Simulation summary

Calculations on Ti$_{5}$TaW$_{3}$ [P31m, #157] with r2SCAN yield a largest atomic moment of 0.43 μB, a magnetisation of 0.00 T, a size of the spin polarisation at Fermi level of 0.00 % and a lead of parallel spins over the best other order of -8 meV per magnetic atom.
With r2SCAN, we obtain for Sr7Pt7ScGaF48 [P1] a shear modulus of 10 GPa and a Young's modulus of 27 GPa.
Calculations on NaCu$_{4}$Cd$_{2}$ZnGa$_{4}$ (201) [P4/mbm, #127] with r2SCAN yield a work function of 3.76 eV.
With a learned potential (on structures that it relaxed and DFT didn't), we obtain for scheelite-type ZrGeO$_{4}$ (ion: O, by: vacancy, directions: 1) a migration barrier for O by vacancies along the easiest path, by a learned potential of 1.39 eV.
With r2SCAN, we obtain for TaMo$_{3}$N$_{6}$ [P6$_{3}$/mcm, #193] an energy of formation of -0.57 eV per atom.
Calculations on NaSr$_{6}$Ni$_{8}$Ir$_{2}$Zn$_{3}$Si$_{2}$ [P2$_{1}$/m, #11] with r2SCAN+rVV10 yield an elongation of the equilibrium shape of 1.06, a flatness of the equilibrium shape of 3.32, a share of the equilibrium shape on its main form of face of 65 %, a mean surface energy of the equilibrium shape of 0.64 J/m², a formation energy of a 5 nm particle of -0.122 eV per atom and a sphericity of the equilibrium shape of 0.70.
Calculations on Y$_{7}$CdGa$_{16}$ (11$\bar{2}$0) [P6/mmm, #191] with r2SCAN yield a surface energy of 1.25 J/m².
In the lab, CuGaS2 (I-42d) shows a band gap of 2.5 eV (chalcopyrite, 298 K). With HSE06, we obtain for chalcopyrite CuGaS$_{2}$ a calculated least direct gap of 2.14 eV.
With r2SCAN, we obtain for Cr$_{2}$GeO$_{5}$ (10$\bar{1}$) [C2/c, #15] a surface energy of 1.42 J/m².
With TASK, we obtain for AlPO$_{4}$ [Cmcm, #63] a calculated excess of the least direct gap over the band gap in TASK of 0.12 eV.
With r2SCAN+rVV10, we obtain for NaSn$_{6}$Ge$_{24}$MoTe$_{32}$ (001) [P1, #1] a surface energy of 0.37 J/m².
Calculations on V$_{2}$CuAl$_{5}$ [P4/mmm, #123] with r2SCAN (remark: the magnetic order is undecided) yield a largest atomic moment of 1.12 μB, a magnetisation of 0.19 T, a size of the spin polarisation at Fermi level of 83 % and a lead of parallel spins over the best other order of 4 meV per magnetic atom.